DFT results

compound  symmetry  case  theory  result
ReVS2Se2  P3m1  -  LDA  N(E) within ~0.2 eV of E<sub>F</sub> 0.737 states/eV per atom
RuCoAl2  P4/mmm  -  PET-OMat-S (machine-learned potential)  VRH shear modulus G 102.1 GPa; Young's modulus (Voigt–Reuss–Hill average) 257.6 GPa; elastic constant C<sub>11</sub> 275.9 GPa; elastic constant C<sub>12</sub> 118.3 GPa; elastic constant C<sub>13</sub> 133.9 GPa; elastic constant C<sub>33</sub> 303.9 GPa
HAlO2  Pmn21  -  PBE  theoretical band-gap energy 5.69 eV
Sc<sub>2</sub>InGaO<sub>6</sub>  P-3m1  ε<sub>biax</sub> = +1.6% in the (0001) plane  PBE0  theoretical band-gap energy 4.25 eV